Simulation summary

Ru(CH2CHCHCH2)(PhEt) adsorbed on Ru(0001) precovered with 0.6 PhEt per nm² (1.59 nm² cell, PhEt: ethylbenzene) was studied in rev-vdW-DF2 (remark: this method missed its lab check on clean surfaces; a bond is so stretched that an adsorbate may be little more than its pieces), where its E_ads (negative if bound) equals -3.09 eV and its change in E_ads with respect to the pristine surface (positive = less strongly bound) equals 0.43 eV.